Simulation summary

Within r2SCAN+U, the (310) surface of tetragonal Mg4VO5 (space group No. 87) is found to have a surface energy γ of 1.15 J m⁻².
The (110) surface of L12 Pt3Ga (space group No. 221) was studied in DFT (r2SCAN), where its surface energy γ equals 1.84 J m⁻².
The (31-1) surface of monoclinic TlSmW2O8 (space group No. 15) was studied in r2SCAN+rVV10, where its surface energy γ equals 0.97 J m⁻².
Within DFT (PBEsol), the (10-13) surface of CrTc2C2 (space group P63/mmc) (no spin) is found to have a surface energy γ of 3.60 J m⁻².
Within r2SCAN+rVV10, the (130) surface of tetragonal ordered In0.8Ga0.2N (space group No. 82) is found to have a surface energy γ of 2.21 J m⁻².
Within DFT (r2SCAN), the (310) surface of cubic AlCl3 (space group No. 214) (remark: perhaps lowered by a distortion) is found to have a surface energy γ of 0.12 J m⁻².
Within DFT (r2SCAN), the (10-3) surface of Al2Zr2GeO6(BO3)2 (space group C2) is found to have a surface energy γ of 1.30 J m⁻².
The (301) surface of tetragonal Mo2MnB2 (space group No. 127) was studied in DFT (r2SCAN), where its surface energy γ equals 3.24 J m⁻².